DFT results

formula; space group; method; remark; ΔE vs. P3̄m1 order [meV per atom]
Ru₂SiGe; Fm3̄m; r2SCAN+rVV10; doubtful: it includes the strain energy of another functional's geometry; 13.76